Simulation summary

Q: What does rev-vdW-DF2 give for RuCl4* on CsCl-structured RuSi(110), Ru/Si-terminated, precovered with 4.1 I nm⁻² (0.97 nm² cell) (remark: the layer rearranges into a higher form than its reference, and a lower one may exist; an adsorbed state may be short-lived)?
A: The shortest bond from adsorbate Ru to surface Si is 2.44 Å, the shortest bond from adsorbate Ru to surface Ru is 2.85 Å, the shortest bond from adsorbate Cl to surface Si is 2.26 Å, the shortest bond from adsorbate Cl to surface Ru is 2.40 Å and the longest Ru-Cl bond length within the adsorbate is 2.44 Å.